First-principles data

Compound	Space group	Case	Functional	Remark	Result
S substituting for one Ti atom at a depth of 5.1 Å in Si/Ti-terminated Ti5Si3(0001)	-	S moves off-site on relaxation	rev-vdW-DF2	this method missed its lab check on pure metals	S_Ti defect formation energy with chemical potentials from gas-phase H2S minus H2 for S and the elemental solid for Ti 0.12 eV
4H-SiC	P63mc	Au on Si's site, 4H polytype, charge -2, spin 1/2, on the hexagonal site of Si, about Cs symmetry	hybrid DFT (HSE06)	-	total spin-up minus spin-down population of the Au atoms 0.25 electrons; total spin-up minus spin-down population of the C atoms 0.67 electrons; total spin-up minus spin-down population of the Si atoms 0.09 electrons
extra O atom at an interstitial site near the amorphous SiO2/amorphous InGaZnO4 interface	-	in a-InGaZnO4, 4.7 Å from interface 1, bonded to 1 In, 1 O and 1 Zn for q = +2, to 1 Ga, 1 In and 1 Zn for q = -2	hybrid DFT (HSE06)	one site in one model; the glass itself may hold the carrier; not converged with the cell's size; this method missed its lab check; includes rebonding	configuration-coordinate difference ΔQ between the 0 and -2 charge states 22.4 amu^½ Å
reaction Rh(MeCp)(chd)* → Rh(cyclo[C(CH2)CHCHCHCH])(chd)* + H* on Rh(211) precovered with 7.3 CO per nm²	-	1.78 nm² cell, chd: 1,3-cyclohexadiene	rev-vdW-DF2	this method missed its lab check on clean surfaces' barriers; the barrier may be too high, as the path starts above the reactants' lowest state	E_a from the adsorbed reactant 0.35 eV; transition-state level on the energy profile, with the gas-phase reactant as zero -2.04 eV; transition-state energy relative to that on the clean surface, both referenced to the gas phase 0.64 eV
Si0.5Ge0.5(100) with the buckled-dimer p(2×2) reconstruction, originally bare, with an adsorbed O density of 19.6 atoms nm⁻²	-	surface area of 1.23 nm² per cell	r2SCAN+rVV10	a rebuilt layer, which a real surface needn't reach; one random arrangement of the alloy; this method missed its lab check on level shifts	HOMO level of the slab's upper half relative to vacuum -5.06 eV; CBM of the slab's upper half vs. vacuum -4.45 eV
amorphous-phase Ga2O3	-	O atom (bonded to 3 Ga; 3.60 Å from the defect) at an O vacancy holding one H (charge +1; as H on metal; the missing O was bonded to 3 Ga; nearest metals Ga at 1.9 Å, Ga at 2.1 Å, Ga at 2.1 Å, Ga at 3.0 Å and Ga at 3.2 Å)	DFT (r2SCAN)	not checked against measurements; a learned potential made the glass; without the cell's charged background, about 0.2 eV higher per unit of positive charge; with the core hole its sign may differ	initial-state O 1s core-level binding energy shift relative to the O average in the defect-free film -0.43 eV; initial-state O 1s core-level shift (CLS) from the same atom's binding energy in the pristine structure -0.02 eV
hydrogenated amorphous silicon (a-Si:H) containing 10% hydrogen (H12Si108 supercell)	-	reaction Si-H + CH3OH → Si-OCH3 + H2 of one molecule with one Si-H bond, minimum from a search over such bonds	r2SCAN on r2SCAN+rVV10 geometries	the same calculation in r2SCAN+rVV10 missed its lab check on reaction energies; a learned potential made the glass; some cells of the glass have a lower form	energy of reaction (referenced to the free gas and pristine glass, with the byproduct desorbed to the gas phase, negative when favorable) -0.52 eV
amorphous In-Ga-Zn oxide (In:Ga:Zn = 5:1:6)	-	hydroxyl's H at interstitial H (charge -1; with two electrons trapped on metals)	HSE06 on r2SCAN geometries	such values missed their lab check, which had only other elements; a learned potential made the glass; most sites may ionize in a larger cell; some sites aren't minima in HSE06; most sites include a lasting rearrangement of the glass; most sites are probably less stable than at charge +1	absolute ²H quadrupole coupling constant C_Q, averaged over 31 sites 0.247 MHz; magnitude of the ²H NQCC C_Q, lowest of 31 sites 0.153 MHz; ²H quadrupole coupling e²qQ/h (C_Q), largest magnitude among 31 sites 0.298 MHz; standard deviation (1σ) of the magnitude of the ²H quadrupolar coupling constant C_Q over 31 sites 0.041 MHz; magnitude of the ²H NQCC C_Q, 6-site average for O–H groups bound through O to 2 In and 1 Zn 0.237 MHz; size of the quadrupole coupling C_Q of ²H (mean over the 4 sites where its O is bonded to 1 In, 1 Ga and 1 Zn) 0.261 MHz
Co cluster of 4 atoms on the Si(111) surface, each top Si site bearing a single CH3	-	lowest-energy isomer identified, without surface reaction	r2SCAN+rVV10	this method missed its lab check; may include a change of the surface itself; an atom lies within the surface; the lowest form lies wholly beneath the top layer; its magnetic state differs between methods; the flat form isn't level; the reference is hcp Co, though this method puts fcc lower	formation energy per atom with respect to bulk metal 1.08 eV
clean Cu2O(111) surface	-	C atom (in C3H9Si; bonded to 3 H and Si; one of 2 alike) of reacted SiMe3Cl (split into C3H9Si (on Cu and O) and Cl (on Cu)), at a coverage of 0.81/nm²	r2SCAN ΔSCF on r2SCAN+rVV10 geometries	not checked against measurements; another termination may be more stable; the surface is metastable, as it has a lower form; includes a rearrangement of the slab; other products may be lower	C 1s binding energy minus that of C bonded to 3 H and one Si in Si(CH3)3Cl gas -0.98 eV; initial-state C 1s binding energy shift vs. C bonded to 3 H and Si in gas-phase SiMe3Cl 0.51 eV; core-hole screening contribution to the carbon 1s shift relative to C bonded to 3 H and Si in gaseous Me3SiCl -1.49 eV
rhombohedral BaTiO3	#160	calcium substituting for barium, using elemental reference phases for the atomic chemical potentials	hybrid DFT (HSE06)	not checked against measurements	defect formation energy at mid-gap 0.28 eV; thermodynamically stable charge state at E_F = E_VBM + E_g/2 0.00 e; formation energy in the +2 charge state with the Fermi level at the valence band maximum -1.37 eV; formation energy in the 0 charge state with the Fermi level at the valence band maximum 0.28 eV
zircon-type HfSiO4	-	fluorine substituting for oxygen adjacent to hydrogen in an interstitial position, charge -1, spin 1/2, about C1 symmetry, nucleus: H with 1 Si at 1.47 Å, part of the defect, 2.63 Å from the atom with the most spin	hybrid DFT (HSE06)	this charge is never the stable one	isotropic component of the ¹H hyperfine tensor -15.3 MHz; ¹H anisotropic hyperfine constant b (A∥ = a + 2b) 8.03 MHz; local spin population from Voronoi analysis 0.077 electrons; atomic s spin population ρ_s (PAW sphere) -0.004 electrons; atomic p spin population ρ_p (PAW sphere) 0.003 electrons
fluorinated monoclinic ZrO2(-111), with 18.0 F per nm²	-	reaction Zr* + 4 F* + SiCl4(g) → Zr vacancy + ZrF3Cl(g) + SiFCl3(g) at a top Zr atom (originally bonded to 6 F; already out on the surface, 6.4 Å from its lattice site), in a rebuilt form of the surface, 1.33 nm² cell	HSE06-D3(BJ)//r2SCAN+rVV10	r2SCAN+rVV10 missed its lab check on which materials etch; the surface has many rebuilt forms, and lower ones may exist; the surface is metastable, as it has a lower form	ΔE_rxn per atom removed (overall reaction) 2.17 eV
monoclinic HfO2	P21/c	Lu on Hf's site next to Ti on Hf's site, charge -1, atom: O with 1 Ti at 1.83 Å, 1 Hf at 2.15 Å and 1 Lu at 2.21 Å, 1.8 Å from the defect	r2SCAN ΔSCF	such values missed their lab check	O 1s XPS chemical shift vs. the equivalent site in the defect-free crystal -0.19 eV; O 1s BE shift referenced to the mean over O sites in the pristine host -0.43 eV; O 1s BE shift due to initial-state effects, relative to the same lattice site in the pristine bulk 0.12 eV; final-state contribution to the O 1s core-level shift relative to the same site in the perfect crystal -0.31 eV
reactant complex of the gas-phase abstraction Mo((CH3)3CN)2Cl2 + OH → Mo(CH3C(CH2)(CH3)N)((CH3)3CN)Cl2 + H2O	-	2S+1 = 2	ωB97X-D3(BJ)	-	S_rel (298 K, 1 bar, separated reactants as zero) -132.0 J/(mol K); r_Mo–O (extra reactant–reactant bond) 1.91 Å; MBO of the extra Mo–O bond between the two reactants 0.99; Hirshfeld charge of the first reactant fragment 0.24 e; net spin population on the first reactant fragment 1.03
reaction SiCH3* + H* → CH4* + Si* on Si-terminated tetragonal MoSi2(112) precovered with 14.5 O per nm²	-	in-plane cell area 1.24 nm²	harmonic transition-state theory on rev-vdW-DF2	this method missed its lab check on clean surfaces' barriers; the surface itself rearranges; the layer rearranges into a higher form than its reference, and a lower one may exist; the layer has a lower arrangement that the search missed; may include a further rebuilding of the surface	log10(k_rev/s⁻¹) at 300 °C, per site at unit coverages -3.4
amorphous In-Zn oxide (In:Zn = 1:3)	-	Zn atom (bonded to 4 O; 3.85 Å from the defect) at interstitial H (charge -1; as H on metal; nearest metals Zn at 1.6 Å, Zn at 1.7 Å, Zn at 2.8 Å, Zn at 3.1 Å and Zn at 3.2 Å)	DFT (r2SCAN)	not checked against measurements; a learned potential made the glass; usually not the lowest form at this charge; includes a lasting rearrangement of the glass; without the cell's charged background, about 0.2 eV higher per unit of positive charge; with the core hole its sign may differ	initial-state Zn 1s core-level binding energy shift relative to the Zn average in the defect-free film -0.16 eV; initial-state Zn 1s core-level shift (CLS) from the same atom's binding energy in the pristine structure -0.36 eV
PdAl	#198	native aluminum interstitial	DFT (r2SCAN)	not checked against measurements; its lowest form is Al on Pd's site plus Pd interstitial	activation volume for migration -1.6 Å^3; Vineyard prefactor 5.5 THz
a-GaZnO (Ga:Zn = 2:1)	-	O atom (bonded to 3 Ga; 3.05 Å from the defect) at an O vacancy holding one H (charge +1; as H on metal; the missing O was bonded to 3 Ga; nearest metals Ga at 1.8 Å, Ga at 1.9 Å, Ga at 2.8 Å, Ga at 3.5 Å and Ga at 3.7 Å)	DFT (r2SCAN)	not checked against measurements; a learned potential made the glass; includes a lasting rearrangement of the glass; without the cell's charged background, about 0.2 eV higher per unit of positive charge; with the core hole its sign may differ	initial-state O 1s core-level binding energy shift relative to the O average in the defect-free film 0.05 eV; initial-state O 1s core-level shift (CLS) from the same atom's binding energy in the pristine structure 0.06 eV
Zr	#194	Na impurity	PBEsol on r2SCAN geometries	the same calculation in r2SCAN missed its lab check on differences between solutes	equilibrium activation enthalpy of vacancy-assisted diffusion, with its most stable site as the zero of energy 2.61 eV
zincblende ZnS	#216	tantalum substituting for zinc	DD-RSH-CAM	-	minimum Ta–S interatomic distance in charge state 0 2.36 Å; off-centre displacement of the Ta atom at charge 0 0.38 Å
(0001)-oriented α-Al2O3 with a hydroxylated surface (15.3 bridging OH sites/nm²)	-	band of the rock of CH3 bonded to C (mixed with the bend of OH bonded to two Al; 5 modes per cell) at the reacting site after the step Ru(dmbd)(CO)3 → Ru(dmbd)(CO)2* + CO (dmbd = 2,3-dimethylbutadiene), in-plane cell area of 1.4 nm²	r2SCAN+rVV10	the product may have lower forms	relative contribution of the named vibration to the band 51 %
bond scission in CH3C(CH2)N* to give CH3CN* and CH2* on Si-terminated CoSi2(111) with a pre-existing N adlayer of 5.4 atoms per nm²	-	in-plane cell area 1.12 nm²	harmonic transition-state theory on RPBE//rev-vdW-DF2	the surface itself rearranges; the layer rearranges into a lower form than its reference; the layer has a lower arrangement that the search missed; the barrier may be too high, as the path starts above the reactants' lowest state; may include a further rebuilding of the surface; the layer is metastable	log10(k_rev/s⁻¹) at 300 °C, per site at unit coverages 1.3
amorphous multicomponent oxide with In, Ga and Zn cations in a mole ratio of 1:2:1	-	Ga atom (neighbours O at 1.83, 1.88 and 1.94 Å; nearest metal Zn at 2.96 Å; 1.9 Å from the defect) with the most spin in its sphere at an O vacancy (charge +1; the missing O was bonded to 3 Ga; nearest metals Ga at 1.8 Å, Ga at 1.9 Å, Ga at 2.2 Å, Zn at 2.8 Å and Ga at 3.5 Å)	DFT (r2SCAN)	a learned potential made the glass; this form is never the stable one in HSE06	s contribution to the local spin moment in the PAW sphere 0.135 electrons; p-electron spin moment of the atom within its PAW sphere 0.125 electrons; d-orbital spin population in the atom's PAW sphere 0.006 electrons